Computed values

Na₃LiC₂O₆ [P6̄m2] | mTASK (remark: doubtful) | m_e*: 2.44 mₑ
Li₂Ba₂PSb [P6̄m2] | r2SCAN | m_e*: 0.41 mₑ
TaO₂I [Cmcm], 2D slab, 1 layer | LDA | m_e*: 0.29 mₑ
Na₂BaSrB₂O₆ [Cm] | r2SCAN | m_e*: 0.53 mₑ
SrPtTeO6 [P312] | LDA | m_e*: 2.52 mₑ
AgInSeTe [Cc] | TASK | m_e*: 0.11 mₑ
Sr₈N₄O [F4̄3m] | mBEEF | m_e*: 0.81 mₑ
YLuTa₂O₈ [I4̄] | r2SCAN | m_e*: 1.98 mₑ
Cs₃Ag₃As₂ [R3̄m] | PBEsol+D3(BJ) (remark: doubtful) | m_e*: 0.51 mₑ
BiSb3Se4Cl4 [Cm] | HSE06+D3(BJ) | m_e*: 0.35 mₑ
gallium(III) selenide [C2/m] | PBEsol+D3(BJ) | m_e*: 0.15 mₑ
germanium disulfide [P2₁/c] | HSE06+D3(BJ) | m_e*: 0.71 mₑ
Li₂CdSiS₄ [I4̄] | MS-PBEl | m_e*: 0.41 mₑ
Al5GaAsP5 [R3] | r2SCAN (remark: doubtful) | m_e*: 0.34 mₑ
Ba₄Li₃AgHf₂S₁₀ [P1] | PBEsol | m_e*: 0.46 mₑ
RuAsSe [P2₁] | r2SCAN+rVV10 (remark: doubtful) | m_e*: 0.75 mₑ
CaLa₂ThN₄ [I4/mmm] | r2SCAN+D4 | m_e*: 0.34 mₑ
PbF3 [Fm-3m] | MGGAC | m_e*: 0.51 mₑ
BaSrAl₄S₈ [C222] | PBEsol | m_e*: 0.75 mₑ
bismuth selenobromide [P3m1], 2D slab, 1 layer | HLE17 | m_e*: 0.30 mₑ
Ba₂Cu₂Cd₂S₅ [C2/m] | r2SCAN | m_e*: 0.27 mₑ
HgZn₃Te₄ [Pmm2] | PBEsol | m_e*: 0.05 mₑ
MnCr₂O₈ [P3̄], 2D slab, 2 layers | rVV10 | m_e*: 1.48 mₑ
chernovite-(Y) (yttrium arsenate) | PBEsol | m_e*: 0.46 mₑ